Calculated properties

Calculations on a pair made of a Li dopant on a Zn site and a F dopant on an O site in InGaZnO₄ (P2/m, No. 10) (Ga and Zn ordered in rows, charge +2, spin 1, on the O site with 3 In and 1 Zn at a mean 2.12 Å, about C1 symmetry, nucleus: In with 6 O at 2.14 to 2.23 Å, 4.56 Å from the atom with the most spin) with r²SCAN on HSE06 geometries yield a quadrupole coupling eQVzz/h of ¹¹⁵In of 151 MHz and a net spin on the atom (in its Voronoi cell) of -0.001 electrons.

Calculations on Co on In's site in bixbyite In2O3 (Ia-3) (charge 0, spin 2, on the In site with 6 O at a mean 2.18 Å, about S6 symmetry, nucleus: In with 6 O at 2.13 to 2.23 Å, 3.31 Å from the atom with the most spin, mean of 6 alike) with HSE06 yield a quadrupole coupling eQVzz/h of ¹¹⁵In of 115 MHz, a field-gradient asymmetry η of 0.85 and a net spin on the atom (in its Voronoi cell) of 0.001 electrons.